Calculated properties

Task: estimate the the study of adsorption in HSE06 (starting from r2SCAN+rVV10's structures) result for the (102) surface of CdZn2BeTe4 [I-42m] (slab: large).
Answer: HSE06 adsorption energy of CO -0.63 eV

Q: What does the study of adsorption in HSE06 (starting from r2SCAN+rVV10's structures) give for a (001) slab of W$_9$S$_{16}$ [Cmcm] (slab: large)?
A: The HSE06 adsorption energy of CO is -0.55 eV.

Task: estimate the the study of adsorption in HSE06 (starting from r2SCAN+rVV10's structures) result for the (102) surface of HgZnTe2 [I-42d] (slab: large).
Answer: HSE06 adsorption energy of CO -0.14 eV

Task: estimate the the study of adsorption in HSE06 (starting from r2SCAN+rVV10's structures) result for a (001) slab of CuInZr$_2$S$_6$ [P2$_1$/m] (slab: large).
Answer: HSE06 adsorption energy of CO -0.86 eV